Calculated properties

V2SiO5 (space group Fddd), (001) surface plane
functional: r2SCAN
E_surf: 1.38 J/m²